Simulation summary

When CsBi2 (Fd-3m) is measured, a = 9.76 Å (C15 Cu2Mg type). Within PBE, Laves phase CsBi₂ (No. 227) is found to have an a-axis lattice constant of 9.822 Å.